| formula | system | method | remark | elastic stiffness C<sub>11</sub> [GPa] | elastic stiffness C<sub>22</sub> [GPa] | elastic stiffness C<sub>33</sub> [GPa] | elastic stiffness C<sub>23</sub> [GPa] | elastic stiffness C<sub>13</sub> [GPa] | elastic stiffness C<sub>12</sub> [GPa] |
|---|---|---|---|---|---|---|---|---|---|
| polar orthorhombic (Pca21) HfO<sub>2</sub> with Si on 6.25% of the cation sites | film orientation (001), biaxial strain +1%, alloy model: one Hf<sub>30</sub>Si<sub>2</sub>O<sub>64</sub> SQS, domain state: single, tensor axes: 1 = long axis, 3 = P direction from the fluorite reference | DFT-LDA | not checked against measurements | 306 | 384 | 391 | 142 | 111 | 119 |
| polar orthorhombic (Pca21) HfO<sub>2</sub> with Ce on 6.25% of the cation sites | film orientation (111), biaxial strain -1%, alloy model: one Hf<sub>30</sub>Ce<sub>2</sub>O<sub>64</sub> SQS, domain state: single, tensor axes: 1 = long axis, 3 = P direction from the fluorite reference | DFT-LDA | not checked against measurements | 434 | 418 | 398 | 149 | 147 | 184 |